Relaxed structures from a DFT study of H2O adsorbed on Si-terminated NbSi2(10-12) precovered with 13.7 O per nm²

They can include metastable forms and reference structures, such as a clean host or a free molecule. Learned potentials proposed many of the starting structures, and made any amorphous part.

A slab (H2Nb27O22Si60), relaxed in rev-vdW-DF2 with the first 45 atoms held:
111
Lattice="14.3393 0 0 -4.658 10.7008 0 0 0 22.5" pbc="T T F"
Si 10.837 1.617 6
Si 6.56 2.243 6.037
Si -0.275 5.184 6
Si 9.787 5.81 6.037
Si 2.952 8.751 6
Si -1.325 9.377 6.037
Si 13.782 0.504 6.487
Si 2.67 4.071 6.487
Si 5.897 7.638 6.487
Nb 8.364 0.541 6.881
Si 4.105 1.081 6.863
Nb 11.592 4.108 6.881
Si 7.332 4.648 6.863
Nb 0.479 7.674 6.881
Si 10.559 8.215 6.863
Nb 0.284 2.986 7.313
Nb 3.511 6.553 7.313
Nb 6.738 10.12 7.313
Nb 1.702 0.082 7.744
Nb 4.929 3.648 7.744
Nb 8.156 7.215 7.744
Si 9.119 3.031 7.763
Si -1.993 6.598 7.763
Si 1.234 10.165 7.763
Si 12.238 1.901 8.138
Si 1.126 5.468 8.138
Si 4.353 9.035 8.138
Si 6.803 2.023 8.588
Si 2.526 2.649 8.626
Si 10.03 5.59 8.588
Si 5.753 6.216 8.626
Si -1.082 9.157 8.588
Si 8.981 9.783 8.626
Si 9.748 0.911 9.076
Si -1.364 4.478 9.076
Si 1.863 8.045 9.076
Nb 4.331 0.947 9.47
Si 0.071 1.487 9.451
Nb 7.558 4.514 9.47
Si 3.298 5.054 9.451
Nb 10.785 8.081 9.47
Si 6.525 8.621 9.451
Nb 10.589 3.393 9.901
Nb -0.523 6.96 9.901
Nb 2.704 10.526 9.901
Nb 11.991 0.433 10.296
Si 5.062 3.444 10.301
Nb 0.856 4.05 10.319
Nb 4.082 7.631 10.323
Si -2.804 10.599 10.309
Si 8.335 7.019 10.351
Si 8.21 2.31 10.672
Si 11.466 5.902 10.679
Si 0.359 9.442 10.697
Si 5.952 6.052 11.237
Si 1.687 6.551 11.247
Si 9.279 9.559 11.198
Si 2.751 2.489 11.279
Si 12.817 2.986 11.265
Si 4.938 10.114 11.333
Si -2.098 8.45 11.519
Si 5.678 1.222 11.61
Si 8.929 4.861 11.616
Nb 0.377 1.388 12.024
Nb 3.57 4.883 12.018
Si -0.822 5.473 12.003
Nb 6.802 8.418 12.017
Si 10.473 1.705 12.093
Si 2.397 9.108 12.081
Nb 3.341 0.173 12.409
Nb 6.547 3.772 12.373
Nb 9.94 7.286 12.638
Nb 7.884 0.95 12.822
Nb 11.105 4.459 12.778
Nb -0.004 8.049 12.931
O 4.783 3.705 13.443
O 7.958 7.227 13.373
Si 10.015 9.895 13.515
O 1.578 0.276 13.563
O 13.406 0.255 13.697
O 3.569 6.558 13.699
O 0.333 3.074 13.755
Si 11.915 0.982 13.922
Si 1.801 3.962 13.867
O 11.256 6.245 13.948
Si 4.961 7.538 13.853
Si 3.965 2.341 13.996
O 7.654 2.715 14.011
Si 7.101 5.911 13.984
O -0.081 9.887 13.976
Si 5.73 0.379 14.089
Si 1.928 6.739 14.08
Si -1.257 3.471 14.213
Si 8.697 3.951 14.153
Si 4.722 10.26 14.242
Si -1.463 6.143 14.311
O 10.096 8.534 14.321
O 10.229 3.623 14.447
O 6.335 10.496 14.628
O 2.685 2.93 14.834
O 1.492 5.311 14.787
O 5.866 6.558 14.844
O -0.731 7.479 14.826
O 4.384 8.756 14.909
O 5.021 1.563 15.018
O 12.443 2.148 14.969
O 8.142 5.184 15.068
O -1.193 4.792 15.231
H 2.992 8.291 15.594
O 2.21 7.642 15.7
H 1.389 8.07 16.025

A slab (H2Nb27O22Si60), relaxed in rev-vdW-DF2 with the first 45 atoms held:
111
Lattice="14.3393 0 0 -4.658 10.7008 0 0 0 22.5" pbc="T T F"
Si 10.837 1.617 6
Si 6.56 2.243 6.037
Si -0.275 5.184 6
Si 9.787 5.81 6.037
Si 2.952 8.751 6
Si -1.325 9.377 6.037
Si 13.782 0.504 6.487
Si 2.67 4.071 6.487
Si 5.897 7.638 6.487
Nb 8.364 0.541 6.881
Si 4.105 1.081 6.863
Nb 11.592 4.108 6.881
Si 7.332 4.648 6.863
Nb 0.479 7.674 6.881
Si 10.559 8.215 6.863
Nb 0.284 2.986 7.313
Nb 3.511 6.553 7.313
Nb 6.738 10.12 7.313
Nb 1.702 0.082 7.744
Nb 4.929 3.648 7.744
Nb 8.156 7.215 7.744
Si 9.119 3.031 7.763
Si -1.993 6.598 7.763
Si 1.234 10.165 7.763
Si 12.238 1.901 8.138
Si 1.126 5.468 8.138
Si 4.353 9.035 8.138
Si 6.803 2.023 8.588
Si 2.526 2.649 8.626
Si 10.03 5.59 8.588
Si 5.753 6.216 8.626
Si -1.082 9.157 8.588
Si 8.981 9.783 8.626
Si 9.748 0.911 9.076
Si -1.364 4.478 9.076
Si 1.863 8.045 9.076
Nb 4.331 0.947 9.47
Si 0.071 1.487 9.451
Nb 7.558 4.514 9.47
Si 3.298 5.054 9.451
Nb 10.785 8.081 9.47
Si 6.525 8.621 9.451
Nb 10.589 3.393 9.901
Nb -0.523 6.96 9.901
Nb 2.704 10.526 9.901
Si 5.069 3.452 10.308
Nb 0.866 4.056 10.343
Nb 4.082 7.614 10.299
Si -2.807 10.594 10.297
Nb 11.997 0.471 10.352
Si 8.322 7.03 10.364
Si 8.225 2.299 10.674
Si 11.452 5.892 10.667
Si 0.36 9.434 10.7
Si 1.7 6.57 11.231
Si 9.281 9.57 11.218
Si 4.94 10.114 11.197
Si 2.772 2.484 11.265
Si 12.831 3.02 11.269
Si 5.954 6.058 11.263
Si -2.103 8.435 11.506
Si 8.9 4.882 11.591
Si 5.725 1.204 11.672
Nb 0.4 1.389 12.028
Nb 3.559 4.889 12.004
Si -0.84 5.485 12.011
Si 2.403 9 12.029
Si 10.365 1.883 12.107
Nb 6.775 8.465 12.077
Nb 3.353 0.165 12.368
Nb 6.574 3.743 12.373
Nb 11.084 4.452 12.703
Nb 9.939 7.302 12.667
Nb 7.944 0.903 12.884
Nb -0.027 8.027 12.935
O 7.996 7.176 13.374
O 1.67 0.264 13.542
O 4.773 3.757 13.455
Si -4.23 9.879 13.516
Si 12.015 0.847 13.62
O 13.602 0.336 13.741
O 3.579 6.485 13.717
O 0.204 3.07 13.786
Si 1.653 3.981 13.829
Si 4.939 9.895 13.76
Si 3.88 2.428 13.927
O 7.849 2.739 13.927
Si 5.021 7.374 13.886
Si 7.225 5.79 13.983
O 11.182 6.201 13.975
O -0.193 9.849 14.014
Si 1.937 6.753 14.092
O 6.604 10.104 14.057
Si 5.509 0.398 14.165
Si -1.427 3.411 14.217
Si 9.06 3.856 14.191
Si -1.534 6.059 14.335
O 10.145 8.537 14.356
O 7.005 0.12 14.638
O 12.228 2.014 14.812
O 2.575 2.956 14.755
O 1.433 5.336 14.772
O 5.957 6.411 14.842
O -0.776 7.399 14.801
O 4.486 8.674 14.854
O 4.838 1.621 15.016
O 8.321 5.092 15.024
O -1.295 4.71 15.278
H 3.098 8.336 15.477
O 2.284 7.71 15.639
H 1.507 8.214 15.961

A slab (H2Nb27O22Si60), relaxed in rev-vdW-DF2 with the first 45 atoms held:
111
Lattice="14.3393 0 0 -4.658 10.7008 0 0 0 22.5" pbc="T T F"
Si 10.837 1.617 6
Si 6.56 2.243 6.037
Si -0.275 5.184 6
Si 9.787 5.81 6.037
Si 2.952 8.751 6
Si -1.325 9.377 6.037
Si 13.782 0.504 6.487
Si 2.67 4.071 6.487
Si 5.897 7.638 6.487
Nb 8.364 0.541 6.881
Si 4.105 1.081 6.863
Nb 11.592 4.108 6.881
Si 7.332 4.648 6.863
Nb 0.479 7.674 6.881
Si 10.559 8.215 6.863
Nb 0.284 2.986 7.313
Nb 3.511 6.553 7.313
Nb 6.738 10.12 7.313
Nb 1.702 0.082 7.744
Nb 4.929 3.648 7.744
Nb 8.156 7.215 7.744
Si 9.119 3.031 7.763
Si -1.993 6.598 7.763
Si 1.234 10.165 7.763
Si 12.238 1.901 8.138
Si 1.126 5.468 8.138
Si 4.353 9.035 8.138
Si 6.803 2.023 8.588
Si 2.526 2.649 8.626
Si 10.03 5.59 8.588
Si 5.753 6.216 8.626
Si -1.082 9.157 8.588
Si 8.981 9.783 8.626
Si 9.748 0.911 9.076
Si -1.364 4.478 9.076
Si 1.863 8.045 9.076
Nb 4.331 0.947 9.47
Si 0.071 1.487 9.451
Nb 7.558 4.514 9.47
Si 3.298 5.054 9.451
Nb 10.785 8.081 9.47
Si 6.525 8.621 9.451
Nb 10.589 3.393 9.901
Nb -0.523 6.96 9.901
Nb 2.704 10.526 9.901
Nb 11.976 0.486 10.324
Si 5.089 3.445 10.298
Si 8.285 7.009 10.314
Nb 4.086 7.613 10.319
Si -2.853 10.552 10.299
Nb 0.882 4.078 10.457
Si 8.263 2.287 10.694
Si 11.464 5.867 10.691
Si 0.357 9.454 10.671
Si 2.8 2.459 11.172
Si 12.778 2.977 11.239
Si 5.978 6.038 11.236
Si 1.733 6.622 11.241
Si 4.927 10.126 11.24
Si 9.176 9.586 11.268
Si 8.995 4.795 11.644
Si -2.164 8.356 11.619
Si 5.726 1.216 11.655
Nb 0.291 1.284 12.046
Si 10.32 1.919 12.048
Nb 3.635 4.901 12.017
Nb 6.747 8.428 12.029
Si 2.429 9.046 12.027
Si -0.818 5.585 12.108
Nb 3.293 0.192 12.318
Nb 6.65 3.74 12.339
Nb 9.759 7.31 12.391
Nb 0.028 8.111 12.841
Nb 7.933 0.935 12.912
Nb 11.2 4.494 12.898
Si 1.114 4.034 13.294
O 4.92 3.829 13.408
O 1.56 0.158 13.453
O 7.991 7.259 13.453
Si 3.88 2.531 13.599
O 3.486 6.49 13.802
O 6.762 9.954 13.786
Si 12.804 0.238 13.895
O 0.141 2.779 13.877
Si 12.783 2.866 13.935
O 2.581 3.48 13.896
Si 4.897 7.467 13.865
Si 5.064 10.112 13.894
O 7.744 2.738 14.014
Si 7.118 5.917 13.974
O 11.091 6.341 13.975
Si 1.823 6.706 13.985
Si -3.915 9.474 13.962
O -0.258 9.88 13.998
Si 5.391 0.464 14.155
Si 8.773 3.968 14.274
Si -2.136 7.495 14.296
O 1.12 5.282 14.409
O 6.877 0.232 14.661
O 10.286 3.743 14.668
O 12.344 1.543 14.823
O 5.829 6.485 14.811
O 4.51 8.805 14.79
O 9.129 9.994 14.829
O 4.552 1.699 14.874
O -0.654 7.347 14.88
O -2.9 8.734 15.04
O 8.096 5.19 15.109
O 1.722 7.469 15.678
H 0.688 7.58 15.703
H 2.162 8.35 15.727

A slab (Nb27O21Si60), relaxed in rev-vdW-DF2 with the first 45 atoms held:
108
Lattice="14.3393 0 0 -4.658 10.7008 0 0 0 22.5" pbc="T T F"
Si 10.837 1.617 6
Si 6.56 2.243 6.037
Si -0.275 5.184 6
Si 9.787 5.81 6.037
Si 2.952 8.751 6
Si -1.325 9.377 6.037
Si 13.782 0.504 6.487
Si 2.67 4.071 6.487
Si 5.897 7.638 6.487
Nb 8.364 0.541 6.881
Si 4.105 1.081 6.863
Nb 11.592 4.108 6.881
Si 7.332 4.648 6.863
Nb 0.479 7.674 6.881
Si 10.559 8.215 6.863
Nb 0.284 2.986 7.313
Nb 3.511 6.553 7.313
Nb 6.738 10.12 7.313
Nb 1.702 0.082 7.744
Nb 4.929 3.648 7.744
Nb 8.156 7.215 7.744
Si 9.119 3.031 7.763
Si -1.993 6.598 7.763
Si 1.234 10.165 7.763
Si 12.238 1.901 8.138
Si 1.126 5.468 8.138
Si 4.353 9.035 8.138
Si 6.803 2.023 8.588
Si 2.526 2.649 8.626
Si 10.03 5.59 8.588
Si 5.753 6.216 8.626
Si -1.082 9.157 8.588
Si 8.981 9.783 8.626
Si 9.748 0.911 9.076
Si -1.364 4.478 9.076
Si 1.863 8.045 9.076
Nb 4.331 0.947 9.47
Si 0.071 1.487 9.451
Nb 7.558 4.514 9.47
Si 3.298 5.054 9.451
Nb 10.785 8.081 9.47
Si 6.525 8.621 9.451
Nb 10.589 3.393 9.901
Nb -0.523 6.96 9.901
Nb 2.704 10.526 9.901
Nb 11.992 0.432 10.289
Si 5.06 3.441 10.304
Nb 0.853 4.043 10.309
Si 8.332 7.016 10.347
Nb 4.084 7.637 10.326
Si -2.805 10.599 10.31
Si 8.207 2.308 10.675
Si 11.468 5.902 10.678
Si 0.36 9.441 10.707
Si 5.947 6.047 11.242
Si 1.695 6.536 11.212
Si 9.275 9.563 11.199
Si 2.743 2.487 11.279
Si 12.818 2.985 11.263
Si 4.94 10.11 11.335
Si -2.098 8.449 11.523
Si 5.674 1.221 11.614
Si 8.926 4.858 11.613
Nb 0.375 1.388 12.026
Nb 3.553 4.885 12.027
Si -0.826 5.473 12.008
Nb 6.811 8.406 12.011
Si 10.477 1.687 12.096
Si 2.398 9.136 12.097
Nb 3.337 0.177 12.416
Nb 6.549 3.77 12.379
Nb 9.933 7.286 12.626
Nb 7.879 0.949 12.827
Nb 11.104 4.455 12.772
Nb -0.017 8.059 12.966
O 4.78 3.687 13.432
O 7.958 7.221 13.367
Si 10 9.9 13.523
O 1.565 0.28 13.566
O 13.382 0.249 13.703
O 3.625 6.513 13.687
Si 1.937 6.558 13.748
O 0.344 3.084 13.774
Si 1.814 3.954 13.921
O 11.211 6.227 13.948
Si 4.966 7.541 13.891
Si 11.902 0.995 13.952
Si 3.976 2.323 14.009
O 7.643 2.709 14.021
Si 7.105 5.91 13.998
O -0.093 9.913 13.972
Si 5.756 0.356 14.142
Si -1.249 3.484 14.219
Si 8.691 3.943 14.152
Si -1.506 6.156 14.313
O 10.092 8.53 14.31
Si 4.693 10.269 14.309
O 10.224 3.596 14.424
O 6.305 10.544 14.679
O 1.501 5.338 14.799
O -0.847 7.537 14.78
O 2.707 2.922 14.863
O 5.889 6.565 14.87
O 4.391 8.756 14.878
O 5.042 1.563 15.033
O 12.454 2.166 14.979
O 8.16 5.184 15.068
O -1.203 4.813 15.229
